Simulation summary

HCHO* → CH₂* + O* on Ir(111) already carrying 2.9 × 10¹⁴ CH₂CHCH₂/cm² (1.03 nm² cell) was studied in rev-vdW-DF2, where its C-O distance in the transition state (breaking bond) equals 2.21 Å, its magnitude of the transition state's imaginary frequency (rigid slab) equals 304 cm-1, its net Bader charge on the adsorbate in the transition state equals -0.78 e and its zero-point correction to the forward barrier equals -0.07 eV.